G0W0 with the Bethe-Salpeter equation (from r2SCAN) predicts that CsSc(SH)4 [I-4] has a lowest direct exciton energy (G0W0+BSE) of 4.53 eV and a computed binding energy of the exciton associated with the optical gap of 1.54 eV.
G0W0 with the Bethe-Salpeter equation (from r2SCAN) gives α-GaPO4 [P3121] a lowest direct exciton energy (G0W0+BSE) of 7.46 eV and a computed binding energy of the exciton associated with the optical gap of 0.98 eV.